Simulation summary

Formula & Symmetry & System & Theory & Density of states within about 0.4 eV of the Fermi level [states/eV per atom] \\
\hline
Sc3PtGa2Al3 & P-62m & - & MS1 & 0.266 \\
Hf2ZrNi & P4/mmm & Y substituting for Hf, 1 in 16 & r2SCAN+SOC & 0.950 \\